First-principles data

Cu4Ni2InSn (Imma) by r2SCAN => DOS near E$_F$ (about ±0.4 eV) 0.420 states/eV per atom